Calculated properties

crystal; space group; theory; bulk modulus [GPa]
AlHf4N4; I4/m; PET-OMat-S (machine-learned potential); 180
CdAs2; I4_122, #98; r2SCAN meta-GGA; 45
Pb2SiS4; Ama2, #40; DFT (PBEsol); 37
La3Zn3Si2Ge; R32, #155; HSE06 hybrid DFT; 78